{"compound": "WMoO6", "space_group": "P4/n", "method": "SevenNet-l3i5 (machine-learned potential)", "average volume per atom [Å³/atom]": 14.4}
{"compound": "La2MnAlO6", "space_group": "P4/mmm", "system": "at 8 GPa", "method": "PBE", "a-axis lattice constant [Å]": 3.814, "unit-cell parameter c [Å]": 7.571, "crystal density [g/cm^3]": 6.872, "mean distance to the closest neighbouring atom [Å]": 2.046}
{"compound": "beta-tridymite SiO2", "space_group": "P63/mmc", "system": "+1.6% [0001] uniaxial strain, lateral dimensions fixed", "method": "Vashishta (force field)", "lowest ω_opt(Γ) (< 0 if imaginary) [cm-1]": -145.8}
{"compound": "KNbSe3", "space_group": "R3m", "method": "PBEsol", "crystal density [g/cm^3]": 4.621, "mean distance to the closest neighbouring atom [Å]": 2.629, "a-axis lattice constant [Å]": 7.150, "unit-cell parameter c [Å]": 8.983, "mean distance d_avg of the 2 nearest atoms from the Se site [Å]": 2.587}